With r²SCAN+rVV10, we obtain for H2O on a fluorinated bixbyite Y2O3(111) slab with 9.3 surface F per nm² (coverage 0.52 × 10¹⁴ cm⁻², molecular state) (remark: one of several forms of this termination) a d_min(O_ads-Y_surf) of 2.46 Å, a closest H···F hydrogen-bonding contact, adsorbate O-H as donor of 1.70 Å and a largest change in O-H bond length on adsorption of 0.020 Å.